{"formula": "atomic O adsorbed on Al/Ir-terminated IrAl(110) precovered with 11.7 Al per nm²", "case": "1.02 nm² cell", "xc": "optB88-vdW//rev-vdW-DF2", "remark": "the same calculation in rev-vdW-DF2 missed its lab check on clean surfaces", "ΔE_form (ref. H₂O(g) and H₂(g)) [eV]": -2.30, "adsorption energy relative to that on the clean surface (positive = destabilized) [eV]": -1.78}
{"formula": "an O vacancy in amorphous In-Ga-Zn oxide (In:Ga:Zn = 2:1:3)", "case": "mean over 4 sites with 1 In + 1 Ga + 2 Zn around the O site, Fermi level at the conduction band minimum, against ½O2", "xc": "HSE06", "remark": "a learned potential made the glass; not checked against measurements", "defect formation energy, q = +2 [eV]": 2.52}
{"formula": "C on Si's site near the interface of nitrided SiO2 on the polar faces of 4H-SiC", "case": "0.7 Å into the 4H-SiC from interface 1, the Si face, (0001), of 4H-SiC against nitrided SiO2, at a site bonded to 3 C + 1 N, Fermi level at the VBM of 4H-SiC, against graphite and Si", "xc": "HISS", "remark": "one site in one model; not checked against measurements", "formation energy (q = +2) [eV]": 4.81, "formation energy (q = +1) [eV]": 4.36, "formation energy (q = 0) [eV]": 5.15, "formation energy (q = -1) [eV]": 8.67, "formation energy (q = -2) [eV]": 12.30}
{"formula": "CCHC adsorbed on the Ir(111) surface precovered with 5.8 × 10^14 O atoms/cm²", "case": "surface cell area 1.03 nm²", "xc": "RPBE//rev-vdW-DF2", "remark": "the same calculation in rev-vdW-DF2 missed its lab check on clean surfaces", "ΔE_form (ref. CH₄(g) and H₂(g)) [eV]": 5.60, "adsorption energy relative to that on the clean surface (positive = destabilized) [eV]": 0.78}
{"formula": "Ga on Al's site near the interface of Al2O3 on Al0.25Ga0.75N(0001)", "case": "1.2 Å into the amorphous Al2O3 from interface 2, the N face, (000-1), of Al0.25Ga0.75N against Al2O3, at a site bonded to 1 N + 4 O, Fermi level at the VBM of Al0.25Ga0.75N, against α-Ga and fcc Al", "xc": "r2SCAN", "remark": "one site in one model; not checked against measurements", "formation energy (q = +1) [eV]": 2.94, "formation energy (q = 0) [eV]": 2.70}
{"formula": "H_ad on the Si-terminated Mo₃Si(110) slab already carrying 17.7 Mo adatoms per nm²", "case": "surface cell area 1.35 nm²", "xc": "optB88-vdW//rev-vdW-DF2", "remark": "the same calculation in rev-vdW-DF2 missed its lab check on clean surfaces", "E_f [reference species: H₂(g)] [eV]": -1.01, "adsorption energy relative to that on the clean surface (positive = destabilized) [eV]": -0.99}
{"formula": "S replacing O near the interface of amorphous HfO₂ on a single MoS₂ layer", "case": "1.4 Å into the amorphous HfO2 from interface 2, at a site bonded to 3 Hf, Fermi level at the VBM of monolayer MoS2, against orthorhombic S8 and O2 molecules", "xc": "HISS", "remark": "one site in one model; includes a wider rearrangement of the stack; not converged with the cell's size; an unsure charge correction; not checked against measurements", "formation energy (q = +6) [eV]": -3.25, "formation energy (q = +5) [eV]": -2.81}
{"formula": "atomic H adsorbed on Al-terminated θ-CuAl2(001) precovered with 6.8 I per nm²", "case": "1.46 nm² cell", "xc": "r2SCAN+rVV10//rev-vdW-DF2", "remark": "the same calculation in rev-vdW-DF2 missed its lab check on clean surfaces; the surface itself rearranges", "E_f [reference species: H₂(g)] [eV]": -0.22, "adsorption energy relative to that on the clean surface (positive = destabilized) [eV]": -0.14}